DFT results

orthorhombic Ir₃AlPb₂I₂ in Imm2, orthorhombic / rev-vdW-DF2 / electronic density of states near the Fermi level (within about 0.2 eV): 0.500 states/eV per atom
1T-niobium diselenide / PBE+D3(BJ) / electronic density of states near the Fermi level (within about 0.2 eV): 0.545 states/eV per atom / mean Fermi speed: 5.167 10⁵ m/s
WC-type vanadium monocarbide / LDA / electronic density of states near the Fermi level (within about 0.2 eV): 1.113 states/eV per atom / mean Fermi speed: 2.506 10⁵ m/s / largest single-site spin moment (m_max): 0.000 Bohr magnetons
rhombohedral Mg₄CePtAg₂ in R-3m, rhombohedral / PBEsol (remark: doubtful) / electronic density of states near the Fermi level (within about 0.2 eV): 1.565 states/eV per atom
cubic Sn₃Bi₂ in Pn-3m, cubic / r2SCAN+rVV10 (remark: doubtful: the k-mesh, or the interpolation on it, may be too coarse) / electronic density of states near the Fermi level (within about 0.2 eV): 0.288 states/eV per atom
rhombohedral TiAl₄ in R-3m, rhombohedral, cell parameters taken from CoAl₄ / PBE / electronic density of states near the Fermi level (within about 0.2 eV): 0.534 states/eV per atom / free-carrier plasma energy averaged over all directions: 6.334 eV / in-plane Drude plasma frequency: 7.310 eV / Drude plasma frequency for light polarized along c: 3.672 eV / orientationally averaged ρλ figure of merit: 9.047 10⁻¹⁶ Ω m² / ρλ perpendicular to the c-axis: 7.091 10⁻¹⁶ Ω m²
orthorhombic CoFe in Cmmm, orthorhombic / WC / electronic density of states near the Fermi level (within about 0.2 eV): 0.898 states/eV per atom / mean Fermi speed: 3.511 10⁵ m/s / DOS spin polarization near EF: -60.73 % / largest single-site spin moment (m_max): 2.543 Bohr magnetons; vs experiment: Fe0.5Co0.5 (B2, Pm-3m): ordered moment 3 μB (for Fe, ordered alloy, approximate value, polarised neutron diffraction)
rhombohedral MoCo in R-3m, rhombohedral / LDA (remark: not the ground state) / electronic density of states near the Fermi level (within about 0.2 eV): 1.262 states/eV per atom / mean Fermi speed: 4.071 10⁵ m/s / DOS spin polarization near EF: 0.06 % / largest single-site spin moment (m_max): 0.218 Bohr magnetons
trigonal TaW₂MoN₄ in P-3m1, trigonal / PBE / electronic density of states near the Fermi level (within about 0.2 eV): 0.427 states/eV per atom
WCrP2I2 in P-6m2 / PBE / electronic density of states near the Fermi level (within about 0.2 eV): 0.667 states/eV per atom
monoclinic ordered Hf₀.₅Ti₀.₅N in C2/m, monoclinic, (100) in-plane biaxial strain of +3% / PBEsol / electronic density of states near the Fermi level (within about 0.2 eV): 0.400 states/eV per atom / total energy per atom referenced to zero strain: 28.17 meV per atom / ⟨σ∥⟩ (tension positive): 14.29 GPa
rhombohedral PbGe₂C in R3m, rhombohedral, (11-20) in-plane biaxial strain of +0.8% / LDA / electronic density of states near the Fermi level (within about 0.2 eV): 0.063 states/eV per atom / total energy per atom referenced to zero strain: 1.516 meV per atom / ⟨σ∥⟩ (tension positive): 1.504 GPa